| compound | system | theory | remark | ΔE_seg from a substitutional site in bulk CoSi (negative = attractive) [eV] |
|---|---|---|---|---|
| As substituting for Si at the coincidence interface of B20 CoSi(001) with Ti-terminated TiN(111) | substituting for Si 1.2 Å from the interface plane, one solute atom per 1.15 nm², matched at 6:15 surface cells, rotated by 0°, TiN strained by 1.5% and -2.4% | DFT (r2SCAN) | not checked against measurements; an idealized interface, with no sites tried inside the TiN; the host has moments that may be an artifact; the interface was relaxed in a higher electronic state | -0.80 |